Compound  Symmetry  System  Theory  Remark  Result
HfO2  Pca21  Mg on Hf's site next to Si on Hf's site, charge -3, spin 1/2, about C1 symmetry, nucleus: O with 1 Si at 1.70 Å and 2 Hf at 2.08 to 2.23 Å, 1.7 Å from the atom with the most spin  HSE06  the electron may be partly the host's own  isotropic hyperfine interaction with the oxygen-17 nucleus -43.7 MHz; anisotropic ¹⁷O hyperfine coupling constant b (A∥ = a + 2b) -6.82 MHz; net spin within the atom's Voronoi cell 0.042 electrons; Ns↑ − Ns↓ in the atom's PAW sphere 0.005 electrons; p-orbital spin population in the atom's PAW sphere 0.029 electrons
(101)-oriented α-cristobalite SiO2 with surface concentrations of 2.4 × 10¹⁴ OSi(CH3)3/cm² and 2.4 × 10¹⁴ OH/cm²  -  Cl atom (bonded to Mo; accepting an H bond from O; one of 2 alike) of intact adsorbed MoCl5, coverage 0.61 × 10¹⁴ cm⁻²  PBEsol ΔSCF on r2SCAN+rVV10 geometries  its lab check passed, but had no case like this; one of several forms of this termination  Cl 2p3/2 BE (vs. E_vac of the adsorbate-free surface, one-point calibration to experiment) 203.69 eV